First-principles data

r2SCAN ΔSCF on r2SCAN+rVV10 geometries run on clean Ni(111) surface, surface Ni atom (bonded to H and 9 Ni; level with the adsorbate-free surface's top heavy atom; one of 4 alike) beside the adsorbed product of the step H2 → H* + H* (H2 dissociates at a bond to H), adsorbate coverage of 1.20 per nm² (remark: its calibration, in a metal, may not carry over; the product may have lower forms; about the mean of a spin-split line) finished: Ni 2p3/2 binding energy (referenced to the Fermi level, calibrated to one measured line) = 851.93 eV